DFT results

Calculations on the band of the O-H stretch of hydrogen-bonded OH bonded to Si (one mode per cell) at the reacting site after the step O-H* + (O)2Hf(NEtMe)2* → (O)3Hf(NEtMe)* + HNEtMe (earlier: Hf(NEtMe)4 binds at O-H and loses NEtMe as HNEtMe, then the grafted group loses NEtMe as HNEtMe to another O-H) on amorphous SiO₂ slab bearing 4.1 OH per square nanometer of surface (1.5 nm² cell) with r2SCAN+rVV10 (remark: such values missed their lab check in r2SCAN+rVV10; one small patch, and a learned potential made the glass; the product may have lower forms) yield a vibrational frequency in the harmonic approximation of 3586 cm^-1 and a harmonic wavenumber after deuteration (H → D) of 2616 cm^-1.